{"formula": "HfO2 with the monoclinic P21/c crystal structure", "case": "clamped to the polar phase's (101) plane at -1% biaxial strain, in its own lowest orientation", "xc": "DFT-PBEsol", "remark": "not checked against measurements; the monoclinic phase is strongly distorted", "ΔE relative to the polar Pca2_1 film [meV per formula unit]": 46.8}
{"formula": "antipolar Pbca-Hf0.5Zr0.5O2 with 6.25% of the host cations replaced by cerium", "case": "clamped to the polar phase's (111) plane at -1% biaxial strain, in its own lowest orientation, one quasi-random Hf15Zr15Ce2O64 cell", "xc": "DFT-r2SCAN", "remark": "not checked against measurements", "ΔE relative to the polar Pca2_1 film [meV per formula unit]": -9.7}
{"formula": "t-ZrO2:Gd (P42/nmc) with 6.25% Gd on the cation sublattice and 1.56% charge-compensating V_O on the O sublattice", "case": "clamped to the polar phase's (001) plane at +3% biaxial strain, in its own lowest orientation, one quasi-random Zr30Gd2O63 cell", "xc": "r²SCAN+rVV10", "remark": "this method missed its lab check; the tetragonal cell is distorted, and is tetragonal only on average", "ΔE relative to the polar Pca2_1 film [meV per formula unit]": -10.5}